First-principles data

| crystal | case | method | remark | out-of-plane polar shift between the cation and anion sublattices at cation layer 2 [Å] | out-of-plane polar shift between the cation and anion sublattices at cation layer 3 [Å] | out-of-plane polar shift between the cation and anion sublattices at cation layer 4 [Å] | out-of-plane polar shift between the cation and anion sublattices at cation layer 5 [Å] | out-of-plane polar shift between the cation and anion sublattices at cation layer 6 [Å] | out-of-plane polar shift between the cation and anion sublattices at cation layer 7 [Å] |
|---|---|---|---|---|---|---|---|---|---|
| a shorted capacitor of polar (Pca21) Hf0.5Zr0.5O2 (001) between N-ended TiN(111) electrodes | 8 cation planes thick, ordered alloy, rock-salt TiN strained to fit the film, abrupt single-domain model, polarization counted from cubic fluorite, with 1/2 H added for each outermost cation at its top interface, polarized toward the top interface, planes counted from the interface that the polarization points away from | r²SCAN+rVV10 | not checked against measurements; an electrode reconstructed | 0.34 | 0.34 | 0.35 | 0.35 | 0.37 | 0.38 |